| Formula | Symmetry | Functional | Remark | Result | measured |
|---|---|---|---|---|---|
| CaAuAgIn | #216 | PBEsol | - | elastic constant C44 31.29 GPa; Poisson's ratio (Hill average) 0.368; longitudinal speed of sound in a polycrystal 3.289 km/s; transverse speed of sound in a polycrystal 1.505 km/s; elastic Debye temperature 184.1 K | - |
| BaY2S3 | P-3m1 | SevenNet-l3i5 (machine-learned potential) | - | elastic constant C44 49.58 GPa; Poisson's ratio (Hill average) 0.304; longitudinal speed of sound in a polycrystal 4.909 km/s; transverse speed of sound in a polycrystal 2.603 km/s; elastic Debye temperature 298.7 K | - |
| Pb3MgS2Se2 | #166 | PBEsol | - | elastic constant C44 44.49 GPa; Poisson's ratio (Hill average) 0.290; longitudinal speed of sound in a polycrystal 3.699 km/s; transverse speed of sound in a polycrystal 2.012 km/s; elastic Debye temperature 228.8 K | - |
| LaRu2GeP | #107 | SevenNet-0 (machine-learned potential) | - | elastic constant C44 26.14 GPa; Poisson's ratio (Hill average) 0.364; longitudinal speed of sound in a polycrystal 4.513 km/s; transverse speed of sound in a polycrystal 2.087 km/s; elastic Debye temperature 264.3 K | - |
| Sc3Pt2Mg | #123 | MACE-MPA-0 (machine-learned potential) | - | elastic constant C44 44.44 GPa; Poisson's ratio (Hill average) 0.308; longitudinal speed of sound in a polycrystal 3.764 km/s; transverse speed of sound in a polycrystal 1.983 km/s; elastic Debye temperature 245.5 K | - |
| MnCo2AuN | #123 | PET-OMat-S (machine-learned potential) | - | elastic constant C44 71.03 GPa; Poisson's ratio (Hill average) 0.295; longitudinal speed of sound in a polycrystal 5.038 km/s; transverse speed of sound in a polycrystal 2.718 km/s; elastic Debye temperature 398.6 K | - |
| SrBe2P2 | #164 | PET-OMAD-S+D3(BJ) (machine-learned potential) | - | elastic constant C44 52.74 GPa; Poisson's ratio (Hill average) 0.220; longitudinal speed of sound in a polycrystal 6.914 km/s; transverse speed of sound in a polycrystal 4.142 km/s; elastic Debye temperature 537.9 K | - |
| RbKO | #131 | PET-OMAD-S+D3(BJ) (machine-learned potential) | - | elastic constant C44 2.28 GPa; Poisson's ratio (Hill average) 0.379 | - |
| Cd4HgZnSe6 | #156 | PBEsol | - | elastic constant C44 13.38 GPa; Poisson's ratio (Hill average) 0.365; longitudinal speed of sound in a polycrystal 3.498 km/s; transverse speed of sound in a polycrystal 1.612 km/s; elastic Debye temperature 179.6 K | - |
| MgHgPb2P4 | I-4 | PBEsol | - | elastic constant C44 31.90 GPa; highest zone-centre vibration of the computed cell 352.7 cm⁻¹; Poisson's ratio (Hill average) 0.317; longitudinal speed of sound in a polycrystal 3.787 km/s; transverse speed of sound in a polycrystal 1.960 km/s; elastic Debye temperature 219.5 K | - |
| PbLaO2Br | I4mm | PET-OMAD-S (machine-learned potential) | - | elastic constant C44 12.55 GPa; Poisson's ratio (Hill average) 0.227; longitudinal speed of sound in a polycrystal 3.123 km/s; transverse speed of sound in a polycrystal 1.857 km/s; elastic Debye temperature 220.9 K | - |
| Mg3Cd2ZnTe6 | P3m1 | PET-OMat-S+D3(BJ) (machine-learned potential) | - | elastic constant C44 9.90 GPa; Poisson's ratio (Hill average) 0.364; longitudinal speed of sound in a polycrystal 3.412 km/s; transverse speed of sound in a polycrystal 1.576 km/s; elastic Debye temperature 165.2 K | - |
| Hg2ZnSSe2 | #156 | PBEsol | - | elastic constant C44 15.40 GPa; Poisson's ratio (Hill average) 0.363; longitudinal speed of sound in a polycrystal 3.325 km/s; transverse speed of sound in a polycrystal 1.543 km/s; elastic Debye temperature 176.0 K | - |
| EuIrGe2 | #166 | HSE06 | doubtful: differences from other cells or methods may come from unequal k-meshes, smearings or other settings | elastic constant C44 49.33 GPa | - |
| Zn3InGaSe6 | #160 | PBEsol | - | elastic constant C44 16.04 GPa; Poisson's ratio (Hill average) 0.337; longitudinal speed of sound in a polycrystal 3.852 km/s; transverse speed of sound in a polycrystal 1.911 km/s; elastic Debye temperature 222.9 K | - |
| SrTiIrGa | #216 | PBEsol | - | elastic constant C44 7.14 GPa; Poisson's ratio (Hill average) 0.441; longitudinal speed of sound in a polycrystal 3.819 km/s; transverse speed of sound in a polycrystal 1.238 km/s; elastic Debye temperature 161.3 K | - |
| ordered Cd0.5Hg0.5S0.25Se0.75 | #156 | LDA | - | elastic constant C44 13.20 GPa; Poisson's ratio (Hill average) 0.381; longitudinal speed of sound in a polycrystal 3.387 km/s; transverse speed of sound in a polycrystal 1.484 km/s; elastic Debye temperature 167.1 K | - |
| Hf2Nb2Zn | #139 | PET-OMat-S (machine-learned potential) | - | elastic constant C44 40.44 GPa; Poisson's ratio (Hill average) 0.346; longitudinal speed of sound in a polycrystal 4.106 km/s; transverse speed of sound in a polycrystal 1.990 km/s; elastic Debye temperature 249.3 K | - |
| VNb3C2N2 | #123 | PET-OMat-S (machine-learned potential) | - | elastic constant C44 103.6 GPa; Poisson's ratio (Hill average) 0.287; longitudinal speed of sound in a polycrystal 8.030 km/s; transverse speed of sound in a polycrystal 4.390 km/s; elastic Debye temperature 660.1 K | - |
| chalcopyrite magnesium germanium arsenide | - | PET-OMAD-S (machine-learned potential) | - | elastic constant C44 32.48 GPa; highest zone-centre vibration of the computed cell 286.3 cm⁻¹; Poisson's ratio (Hill average) 0.305; longitudinal speed of sound in a polycrystal 4.593 km/s; transverse speed of sound in a polycrystal 2.431 km/s; elastic Debye temperature 278.0 K | - |
| Li2CoSnS4 | #121 | PBEsol | - | elastic constant C44 19.38 GPa; largest spin moment on one atom 2.140 μB; Poisson's ratio (Hill average) 0.336; longitudinal speed of sound in a polycrystal 4.588 km/s; transverse speed of sound in a polycrystal 2.279 km/s; elastic Debye temperature 279.4 K | - |
| Al2B4N5P | R3 | PET-OMAD-S (machine-learned potential) | - | elastic constant C44 81.29 GPa; Poisson's ratio (Hill average) 0.253; longitudinal speed of sound in a polycrystal 10.86 km/s; transverse speed of sound in a polycrystal 6.244 km/s; elastic Debye temperature 1000 K | - |
| NaBeP | #187 | PET-MAD-S 1.6 (machine-learned potential) | - | elastic constant C44 19.72 GPa; Poisson's ratio (Hill average) 0.184; longitudinal speed of sound in a polycrystal 7.291 km/s; transverse speed of sound in a polycrystal 4.538 km/s; elastic Debye temperature 575.9 K | - |
| AgTlSnF6 | #149 | PBEsol | - | elastic constant C44 9.59 GPa; Poisson's ratio (Hill average) 0.382; longitudinal speed of sound in a polycrystal 2.490 km/s; transverse speed of sound in a polycrystal 1.089 km/s; elastic Debye temperature 136.7 K | - |
| tetragonal zircon BVO | - | PET-OMAD-S (machine-learned potential) | - | elastic constant C44 32.92 GPa; Poisson's ratio (Hill average) 0.363; longitudinal speed of sound in a polycrystal 5.095 km/s; transverse speed of sound in a polycrystal 2.360 km/s; elastic Debye temperature 326.8 K | - |
| wurtzite zinc(II) selenide | - | PET-OMAD-S (machine-learned potential) | - | elastic constant C44 24.68 GPa; Poisson's ratio (Hill average) 0.303; longitudinal speed of sound in a polycrystal 4.383 km/s; transverse speed of sound in a polycrystal 2.328 km/s; elastic Debye temperature 274.9 K | ZnSe (F-43m): Poisson's ratio 0.29, longitudinal speed of sound 4.58 km/s, transverse speed of sound 2.46 km/s, Debye temperature 275 K (low-temperature limit) |
| KFePb2O6 | #146 | MACE-MPA-0 (machine-learned potential) | not the ground state; doubtful: it relaxed to a cell whose proportions differ from the given one's by over 8% | elastic constant C44 33.13 GPa; Poisson's ratio (Hill average) 0.314; longitudinal speed of sound in a polycrystal 4.336 km/s; transverse speed of sound in a polycrystal 2.259 km/s; elastic Debye temperature 308.0 K | - |
| HfNb3Mo2N6 | #156 | PET-OMAD-S (machine-learned potential) | - | elastic constant C44 162.9 GPa; Poisson's ratio (Hill average) 0.286; longitudinal speed of sound in a polycrystal 7.137 km/s; transverse speed of sound in a polycrystal 3.909 km/s; elastic Debye temperature 595.2 K | - |
| HfWGe2Si2 | P4mm | PET-OMAD-S (machine-learned potential) | - | elastic constant C44 134.4 GPa; Poisson's ratio (Hill average) 0.229; longitudinal speed of sound in a polycrystal 5.404 km/s; transverse speed of sound in a polycrystal 3.203 km/s; elastic Debye temperature 425.6 K | - |
| ordered TiW0.25Mo0.75C | #160 | PET-MAD-S 1.6 (machine-learned potential) | doubtful: the cell is unstable against strain in DFT | elastic constant C44 73.70 GPa; Poisson's ratio (Hill average) 0.318; longitudinal speed of sound in a polycrystal 6.553 km/s; transverse speed of sound in a polycrystal 3.388 km/s; elastic Debye temperature 486.4 K | - |
| Zr5NbAu2 | P-4m2 | PET-OMat-S (machine-learned potential) | - | elastic constant C44 39.39 GPa; Poisson's ratio (Hill average) 0.304; longitudinal speed of sound in a polycrystal 4.502 km/s; transverse speed of sound in a polycrystal 2.387 km/s; elastic Debye temperature 289.7 K | - |
| Na2ZnGeTe4 | I-4 | PET-OMat-S (machine-learned potential) | - | elastic constant C44 10.88 GPa; Poisson's ratio (Hill average) 0.350; longitudinal speed of sound in a polycrystal 2.651 km/s; transverse speed of sound in a polycrystal 1.274 km/s; elastic Debye temperature 130.4 K | - |